Task: estimate the scalar-relativistic r2SCAN result for an isolated pair of neutral Zr and Pb atoms (lowest electronic state found, positive if the Pb end is positive).
Answer: dipole moment at a separation of 2.4 Å -3.26 D and dipole moment at a separation of 2.6 Å -2.30 D